BaCuCl3 (space group Cmcm) by HSE06 -> calculated direct band gap 4.08 eV